{"compound": "monoclinic Al5P2As3 (100) surface", "space_group": "No. 5", "system": "4.4 Å thick film", "method": "BEEF-vdW", "remark": "doubtful: it includes the strain energy of another functional's geometry", "surface energy γ [J m⁻²]": 1.46}